First-principles data

Task: estimate the vdW-DF2 result for a neutral H interstitial defect ($\mathrm{H_{i}}$) in YInSe$_2$ (R-3m, No. 166) (28-atom supercell, elemental reference states) (remark: doubtful: it includes the strain energy of another functional's geometry).
Answer: formation energy 1.47 eV

Q: What does AM05 give for a neutral Y-on-Mg antisite in Mg2YPd4Zn (R-3m) (32-atom cell, from the pure elements) (remark: doubtful: it includes the strain energy of another functional's geometry)?
A: The formation energy is -0.41 eV.

Task: estimate the r2SCAN-L result for a neutral P interstitial in RhPO5 (C2/c) (28-atom cell, from the pure elements) (remark: doubtful: it includes the strain energy of another functional's geometry).
Answer: formation energy -3.55 eV

Q: What does SCAN+rVV10 give for a neutral vacant C site ($\mathrm{Va_{C}}$) in Ti$_4$CSb$_2$P (P-3m1, No. 164) (32-atom supercell, elemental reference states) (remark: doubtful: it includes the strain energy of another functional's geometry)?
A: The formation energy is 2.65 eV.

Task: estimate the optB88-vdW result for a neutral Si-on-Mo antisite ($\mathrm{Si_{Mo}}$) in MoSi$_2$C$_3$ (P6$_3$mc, No. 186) (48-atom supercell, elemental reference states) (remark: doubtful: it includes the strain energy of another functional's geometry).
Answer: formation energy -0.47 eV

Task: estimate the PBEsol result for a neutral Ba vacancy in Ba2TiSnO6 (Fm-3m) (30-atom cell, from the pure elements).
Answer: formation energy 9.19 eV

Task: estimate the r2SCAN result for a neutral C interstitial in ZrTaC2 (C2/m) (32-atom cell, from the pure elements) (remark: doubtful: it includes the strain energy of another functional's geometry).
Answer: formation energy 4.54 eV

Task: estimate the r2SCAN result for a neutral O interstitial defect ($\mathrm{O_{i}}$) in Ti$_3$S$_5$Te (P3m1, No. 156) (36-atom supercell, elemental reference states) (remark: doubtful: it includes the strain energy of another functional's geometry).
Answer: formation energy -0.60 eV

Q: What does rev-vdW-DF2 give for a neutral Ti interstitial in Ti3Bi (C2) (32-atom cell, Ti-rich) (remark: doubtful: it includes the strain energy of another functional's geometry)?
A: The formation energy is 1.33 eV.

Task: estimate the BEEF-vdW result for a neutral Bi vacancy in ScZrBi (I4/mmm) (30-atom cell, from the pure elements) (remark: doubtful: it includes the strain energy of another functional's geometry).
Answer: formation energy 3.35 eV

Q: What does HSE06 give for a neutral H interstitial defect ($\mathrm{H_{i}}$) in Hf$_2$NbAl (Cmcm, No. 63) (32-atom supercell, elemental reference states) (remark: doubtful: it includes the strain energy of another functional's geometry)?
A: The formation energy is -0.15 eV.

Q: What does GAM give for a neutral vacant Fr site ($\mathrm{Va_{Fr}}$) in FrAgS (Cmcm, No. 63) (24-atom supercell, elemental reference states) (remark: doubtful: it includes the strain energy of another functional's geometry)?
A: The formation energy is 2.16 eV.